DFT results

UFe4Al8 (I4/mmm) / r2SCAN meta-GGA / magnetization M: 0.16 μB/atom
Gd3CBr3 (I4132) / r2SCAN+rVV10 / largest local moment: 7.08 Bohr magnetons / μ_0M: 0.00 T / magnitude of the spin polarization at the Fermi level: 0.0 % / E(lowest non-FM order) − E(FM): -5 meV per magnetic atom